{"compound": "CuAgS4O10", "space_group": "P-1, #2", "method": "r²SCAN+D3(BJ)", "remark": "doubtful: it relaxed to a cell whose proportions differ from the given one's by over 8%", "lowest zone-center optical phonon frequency (negative if imaginary) [cm⁻¹]": 42.87}
{"compound": "WZnAl2", "space_group": "I-4m2, #119", "system": "+2% biaxial strain parallel to (001)", "method": "PBEsol", "lowest zone-center optical phonon frequency (negative if imaginary) [cm⁻¹]": 136.7}
{"compound": "Ba2RuAlO6", "space_group": "Fm-3m, #225", "system": "[110]–[001] shear strain: +4.5%", "method": "PBEsol", "remark": "not the ground state", "lowest zone-center optical phonon frequency (negative if imaginary) [cm⁻¹]": 127.6}
{"compound": "Se", "space_group": "P3_121, #152", "method": "r²SCAN+D3(BJ)", "remark": "doubtful: it relaxed to a cell whose proportions differ from the given one's by over 8%", "lowest zone-center optical phonon frequency (negative if imaginary) [cm⁻¹]": 107.0, "orientation-averaged phonon thermal conductivity at 300 K [W/(m K)]": 2.184, "phonon thermal conductivity perpendicular to the c-axis at 300 K [W/(m K)]": 0.923, "c-axis component of the lattice thermal conductivity tensor at 300 K [W/(m K)]": 4.706, "direction-averaged lattice contribution to the thermal conductivity at 300 K with every element isotopically pure [W/(m K)]": 2.225, "experiment": "thermal conductivity 2.04 W/(m K) (300 K), thermal conductivity 1.31 W/(m K) (gray, in the basal plane, 300 K), thermal conductivity 4.52 W/(m K) (A8, along c)"}